DFT results

triclinic Ca5MgWO6F6 (P1) / r2SCAN / shear modulus: 47 GPa / tensile modulus: 120 GPa
rhombohedral Y2(SO4)3 (R-3c) / r2SCAN / shear modulus: 19 GPa / tensile modulus: 49 GPa
orthorhombic Ag7Ga6Te13 (C2221) / r2SCAN / shear modulus: 16 GPa / tensile modulus: 42 GPa
trigonal SrGe2 (P-3m1) / r2SCAN+rVV10 / shear modulus: 34 GPa / tensile modulus: 84 GPa
rhombohedral YOsIr (R-3m) / r2SCAN / shear modulus: 74 GPa / tensile modulus: 200 GPa
rhombohedral Y8HfN8F2 (R3m) / r2SCAN+rVV10 / shear modulus: 103 GPa / tensile modulus: 250 GPa
orthorhombic ThSi (Cmcm) / r2SCAN+rVV10 / shear modulus: 37 GPa / tensile modulus: 100 GPa
orthorhombic WMoTe4 (Pmmn) / r2SCAN+rVV10 / shear modulus: 31 GPa / tensile modulus: 74 GPa